At the r2SCAN meta-GGA level, AuAgPd2 (space group Imma) shows an average volume per atom of 16.1 A^3/atom.